InGaZnO4 (amorphous), O atom (neighbours Ga at 1.85 Å (which has 5 O), In at 2.08 Å (4 O), In at 2.10 Å (6 O); 3.79 Å from the defect) at an O vacancy (charge 0; the missing O was bonded to 3 In and 1 Ga; nearest metals In at 1.9 Å, In at 2.0 Å, In at 2.5 Å, Ga at 2.5 Å and Ga at 2.9 Å) by LAK with a full core hole on r²SCAN geometries (remark: such values missed their lab check; a learned potential made the glass) => shift of the onset of the O K-edge absorption (relative to the same atom without the defect) 0.14 eV, shift of the centroid of the O K-edge absorption (relative to the same atom without the defect) 0.12 eV